First-principles data

compound  symmetry  theory  remark  ΔE_f [eV per atom]
HfTa3O8  Pmmm  optB88-vdW  doubtful: it includes the strain energy of another functional's geometry  -3.18